Compound & Case & Method & Remark & Local s spin magnetization inside the PAW sphere [electrons] & p-projected spin density integrated over the atomic PAW sphere [electrons] & d contribution to the atomic spin moment inside the PAW sphere [electrons] \\
\hline
InGaZnO4 with an amorphous structure & In atom (neighbours O at 2.12, 2.15, 2.24 and 2.44 Å; nearest metal Ga at 2.96 Å; 2.63 Å from the defect) with the most spin in its sphere at an O vacancy holding one H (charge 0; as H on metal; the missing O was bonded to 1 Ga and 2 Zn; nearest metals Ga at 1.7 Å, Zn at 2.1 Å, In at 2.6 Å, Zn at 3.0 Å and Zn at 3.4 Å) & LAK on r²SCAN geometries & a learned potential made the glass; this form is never the stable one in HSE06 & 0.246 & 0.076 & -0.009 \\